Calculated properties

formula & space group & method & lowest optical phonon at the zone centre (negative if imaginary) [cm⁻¹] \\
\hline
LaScZn$_{2}$ & No. 123 & BEEF-vdW & 106.2 \\